compound; case; theory; remark; activation energy (Ea) relative to the adsorbed reactant state [eV]
the reaction Ru(cod)(CO)3* → Ru(cod)(CO)2* + CO* on Ru(0001) precovered with 10.1 H per nm²; 1.59 nm² cell, cod: 1,5-cyclooctadiene; r2SCAN+rVV10//rev-vdW-DF2; "the same calculation in rev-vdW-DF2 missed its lab check on clean surfaces' barriers; a bond is so stretched that an adsorbate may be little more than its pieces; a ligand is bound by another atom than usual; the search may have missed a lower arrangement of the layer"; 0.07
the reaction SiH4* → SiH3* + H* on Mo(321) precovered with 5.4 Si per nm²; 1.11 nm² cell; rev-vdW-DF2; "this method missed its lab check on clean surfaces' barriers; an adsorbed state may be short-lived; it may split as it lands"; 0.00